First-principles data

At the DFT (PBEsol) level, CoFe<sub>2</sub>Ge (#216) (-2% (110) biaxial strain) shows a crystallographic density D<sub>x</sub> of 9.264 g/cm3, an average nearest-neighbor distance of 2.389 Å, a smallest first-neighbour distance of cobalt of 2.388 Å, a maximum first-shell bond length around cobalt of 2.452 Å and an ε<sub>zz</sub> (z normal to the (110) plane) of 1.631 %.